DFT results

HSE12 predicts that the BeZn2Te3(100) surface (Imm2) (8.4 Å thick) has an ionisation energy of 5.9 eV.

DFT (r2SCAN) gives K3NaAu2Bi2 (Pm) a length of lattice vector a of 6.276 angstrom, a unit cell dimension b of 6.502 angstrom and a lattice parameter c of 6.815 angstrom.

DFT (r2SCAN) predicts that RuRh2Co2Al5 (Cm) has an electronic density of states near the Fermi level (within about 0.2 eV) of 0.174 states/eV per atom.

DFT (r2SCAN) gives a neutral O interstitial in Cd2HgZn3Se6 (P3m1) (36-atom cell, from the pure elements) a formation energy E_f of -0.2 eV.

rSCAN gives the (010) surface of K2Ag2GeSe4 (Fddd) (10.2 Å film) (remark: doubtful: it includes the strain energy of another functional's geometry) a surface energy σ of 0.2 J/m².

DFT (r2SCAN) predicts that In4NP2As (Amm2) has a calculated gap between the highest occupied and lowest unoccupied levels of 0.000 eV.

DFT (r2SCAN) predicts that the (11-20) surface of RbBiF6 (R-3) (15.7 Å film) has an ionisation energy of 10.2 eV.

DFT (r2SCAN) predicts that the HgPbO3(11-20) surface (R-3) (5.8 Å thick) has a calculated lowest direct bandgap of 1.057 eV.

r2SCAN+rVV10 gives HfTiTa2Se8 (P-1) an average distance between Hf and its 6 nearest neighbours of 2.639 angstrom.

HISS gives Ru3Cu8 (C2/m) an electronic density of states near the Fermi level (within about 0.4 eV) of 0.436 states/eV per atom.

r2SCAN+rVV10 gives the Fe_Co defect (site 2 of 2) in Co3Se4O10Cl2 (C2/m) (1 of 6 replaced) a total magnetization of the cell of 19 Bohr magnetons and a largest on-site spin moment of 3.541 Bohr magnetons.

DFT (PBEsol) predicts that the In_Al defect in UNi4Al (F-43m) (1 of 4 replaced) has a ΔE_sub of 0.7 eV.

rMS-RPBEl predicts that the neutral V_Cl defect in Cs2LiTlCl6 (Fm-3m) (30-atom simulation cell) (remark: doubtful) has a total magnetization of the cell of 1 Bohr magnetons.

PET-OMAD-S (machine-learned potential) predicts that the Ta_Hf defect (site 1 of 2) in Hf2InTe4 (P2/m) (1 of 8 replaced) has a ΔE_sub of 1.7 eV.

DFT (r2SCAN) predicts that a neutral S vacancy (3-fold site) in Zr5S8 (R-3m) (26-atom cell) has a mean outward relaxation of the nearest neighbours around the defect of 0.000 angstrom and a maximum host-atom displacement of 0.041 angstrom.

HISS gives the (100) surface of AgCuF3 (Pnma) (11.1 Å film) (remark: doubtful) an ionisation energy of 8.2 eV.

DFT (PBEsol) predicts that Y2RhSn (P2_1/m) (remark: without LO-TO splitting) has a maximum zone-center phonon frequency (no LO-TO splitting) of 184 cm-1.

DFT (r2SCAN) predicts that Sc3Te2Se2 (C2/m) has a mean atomic volume of 25 Å³ per atom.

WC gives a (110) thin film of ordered In0.5Ga0.5Bi (thickness: approx. 13 Å, indexing: ordered cell, substitution: P for outermost Bi) a calculated energy gap of 0.0 eV.

DFT (r2SCAN) predicts that the neutral Mg_Y defect (14-fold site) in Mg2Y3Ag (P4/mmm) (24-atom simulation cell) has a mean outward relaxation of the nearest neighbours around the defect of -0.046 angstrom and a maximum host-atom displacement of 0.155 angstrom.

PET-OMat-S (machine-learned potential) predicts that the neutral V_Te defect (site 1 of 2) in Pb3SSeTe (P3m1) (supercell size: 36 atoms, reference: pure elements) has a formation energy E_f of 1.8 eV.

hybrid DFT (HSE06) gives the FeTa2O6(010) surface (C2/m) (3.8 Å thick) a conduction band minimum below the vacuum level of 3.3 eV.

OFR2 gives S substituting for B in YIr3B2 (P6/mmm) (1 in 12) a ΔE_sub of 1.3 eV.

r2SCAN+SOC gives the Sc_Ti defect in TiNb4WC4 (P-1) (1 of 4 replaced) (remark: doubtful: it includes the strain energy of another functional's geometry) a ΔE_sub of 0.2 eV.

hybrid DFT (HSE06) gives the neutral V_O defect (site 2 of 3) in a sheet of As2O3 (20-atom cell, O-rich growth conditions) a formation energy E_f of 3.0 eV.

DFT (PBEsol) predicts that Lu substituting for Y (16-fold site) in Y3Zn2Al7 (C2/m) (1 in 9) has an electronic density of states near the Fermi level (within about 0.4 eV) of 0.359 states/eV per atom.

DFT (PBEsol) gives the Sr2InSn(100) surface (P2_1/m) (12.5 Å thick) an electronic density of states near the Fermi level (within about 0.2 eV) of 0.702 states/eV per atom.

hybrid DFT (HSE06) predicts that ZnCd4S2Te3 (Cm) has an average distance between S and its 4 nearest neighbours of 2.537 angstrom.

DFT (r2SCAN) predicts that the KTlS(100) surface (P2_1/m) (16.7 Å thick) has a conduction band minimum below the vacuum level of 1.6 eV.

r2SCAN+rVV10 gives Sn substituting for In (site 2 of 2) in ScIn2CrO6 (R3) (1 in 8) a total magnetization of the cell of 12.93 Bohr magnetons and a largest on-site spin moment of 2.586 Bohr magnetons.

DFT (PBEsol) predicts that the (110) surface of Cu2HgGeSe2Te2 (Fmm2) (8.9 Å film) has a conduction band minimum below the vacuum level of 4.7 eV.

r2SCAN+rVV10 predicts that the CoPSe(001) surface (P2_13) (13.8 Å thick) has a surface energy σ of 1.4 J/m².